[SCAN] zinc-blende Sn0.5Si0.5: bulk modulus = 64 GPa